{"formula": "gaseous 2-C4F6", "case": "name: hexafluoro-2-butyne", "xc": "G0W0@ωB97X-D3(BJ)//ωB97X-D3(BJ)", "remark": "not checked against measurements", "IE of occupied level 7, numbered from the top with degenerate levels merged [eV]": 21.1, "IE of occupied level 8, numbered from the top with degenerate levels merged [eV]": 21.2, "IE of occupied level 9, numbered from the top with degenerate levels merged [eV]": 22.1, "IE of occupied level 10, numbered from the top with degenerate levels merged [eV]": 24.2, "IE of occupied level 11, numbered from the top with degenerate levels merged [eV]": 25.5, "IE of occupied level 12, numbered from the top with degenerate levels merged [eV]": 27.0}
{"formula": "gaseous GeFI3", "case": "name: fluorotriiodogermane", "xc": "G0W0@ωB97X-D3(BJ)//ωB97X-D3(BJ)", "IE of occupied level 7, numbered from the top with degenerate levels merged [eV]": 15.2, "IE of occupied level 8, numbered from the top with degenerate levels merged [eV]": 18.0}